Simulation summary

According to r2SCAN meta-GGA, Ba2ScAlO5 (Imma) has an E_f of -3.37 eV/atom.
According to GGA-PBEsol, CaAl₂SeTe₃ (P1) has an E_f of -0.81 eV/atom.
At the r2SCAN+SOC level, Lu₆In₃PN₂ (C2/m) shows an E_f of -1.16 eV/atom.
At the DFT-LDA level, MgLa₂HfO₆ (R3̄) (remark: doubtful: it includes the strain energy of another functional's geometry) shows an E_f of -3.75 eV/atom.
Experimentally, SrAl2O4 (SOL-A) has a formation enthalpy of -3.465 eV/atom (298 K). At the GGA-PBEsol level, strontium aluminate (SrAl₂O₄) (C2) shows an E_f of -3.07 eV/atom.
At the GGA-PBEsol level, AuGaO₂ (P6₃/mmc) shows an E_f of -1.22 eV/atom.
At the HSE06 hybrid DFT level, HfZrPtN (P6̄m2) (remark: doubtful: it includes the strain energy of another functional's geometry) shows an E_f of -1.30 eV/atom.
According to HSE06 hybrid DFT, Sc₂TiGa (P4/mmm) has an E_f of -0.28 eV/atom.
According to GGA-PBEsol, In₇P₄Sb₃ (R3m) has an E_f of -0.10 eV/atom.
At the MACE-MPA-0 (machine-learned potential) level, Zr2CN4 (P-3m1) shows an E_f of -1.07 eV/atom.
At the r2SCAN+rVV10 level, NaIrF₆ (R3̄) shows an E_f of -2.08 eV/atom.
According to r2SCAN meta-GGA, BaSrZnMoO₆ (F4̄3m) has an E_f of -2.58 eV/atom.
According to GGA-PBEsol, TiPt (P2₁/m) has an E_f of -0.95 eV/atom.
At the PET-MAD-S 1.6 (machine-learned potential) level, TiTaNbMo3 (Cmm2) shows an E_f of -0.08 eV/atom.
At the HSE06 hybrid DFT level, SnSi3O8 (P3) shows an E_f of -2.51 eV/atom.
At the MACE-MPA-0 (machine-learned potential) level, Pb4Bi2O (I4/mmm) shows an E_f of -0.26 eV/atom.